Calculated properties

| Compound | Case | Functional | Remark | ⁷¹Ga quadrupole coupling C_Q (eQV_zz/h) [MHz] | EFG asymmetry parameter η |
|---|---|---|---|---|---|
| amorphous phase of In-Ga-Zn-O with 1:4:1 cation stoichiometry | Ga atom (bonded to 5 O at 1.84 to 2.23 Å), quenched structure 8, no defects | r2SCAN | such values missed their lab check; a learned potential made the glass | -23.9 | 0.77 |